Compound, Symmetry, System, Theory, Frequency below which heat is carried in 100 nm grains (50%) [cm-1], Frequency below which heat is carried in 100 nm grains (90%) [cm-1]
BiSbTe2S, R3m, 300 K, r2SCAN+rVV10, 37, 124
La2FeCrO6, P21/c, at 600 K, r2SCAN+U, 66, 268
Ba2(BO3)Br, P-3m1, 300 K, r²SCAN, 49, 135
Mn5CrO12, C2/m, 600 K, r2SCAN+U+rVV10, 172, 356
LaAgTe2, P21/c, 300 K, r2SCAN+rVV10, 29, 96
InMoO4, P21/c, 600 K, r2SCAN+U, 75, 271
MnPd2, Pnma, 600 K, r²SCAN, 75, 148
scheelite calcium chromate, -, 600 K, r²SCAN, 99, 429
magnesium nitride (Mg3N2), R-3c, 300 K, r²SCAN, 162, 361
Ba2Bi2O2Se3, C2/m, at 300 K, r2SCAN+rVV10, 51, 310
6H-perovskite Ba3ZnRu2O9, -, 600 K, r²SCAN, 62, 342
BaB2S6, Cmce, 300 K, r²SCAN, 68, 254
LiBaBi, P63/mmc, 600 K, r2SCAN+rVV10, 45, 71
galaxite (manganese aluminate), -, 600 K, r2SCAN+U, 123, 417
M-yttrium tantalate, C2/c, 300 K, r²SCAN, 91, 371
Na4Al3Ge3O12I, P-43n, 300 K, r²SCAN, 62, 164
Sr6TeSe2S3, C2/m, 300 K, r2SCAN+rVV10, 62, 118
Na2ReO3, P63/mcm, at 300 K, r²SCAN, 59, 744
BaLa2O4, Fd-3m, 300 K, r²SCAN, 55, 132
BiMn2O2(PO4), Pnma, at 300 K, r2SCAN+U, 59, 376
TlSc3(BO3)4, R32, at 600 K, r²SCAN, 116, 348
manganese(II) bromide (MnBr2), P-3m1, 300 K, r2SCAN+U+rVV10, 58, 110
iron orthosilicate (Fe2SiO4), Pnma, 300 K, r2SCAN+U, 86, 239
lead metavanadate (PbV2O6), C2/m, 300 K, r2SCAN+rVV10, 105, 591